Computed values

crystal	space group	case	method	result
As₂Se₃	C2/m	Au incorporated on the As sublattice (AuAs), 4i lattice site, nearest-neighbour shell of 3 Se atoms, mean separation 2.47 Å	HSE06 hybrid DFT	nearest-neighbour Au–Se distance, charge state -2 2.43 angstrom; off-centre displacement of the Au atom at charge -2 1.11 angstrom
α-GeSe	Pnma	Au on Ge's site	HSE06 hybrid DFT	nearest-neighbour Au–Se distance, charge state 0 2.43 angstrom; off-centre displacement of the Au atom at charge 0 0.88 angstrom; nearest-neighbour Au–Se distance, charge state -1 2.46 angstrom; off-centre displacement of the Au atom at charge -1 0.95 angstrom; nearest-neighbour Au–Ge distance, charge state -3 2.51 angstrom; off-centre displacement of the Au atom at charge -3 0.82 angstrom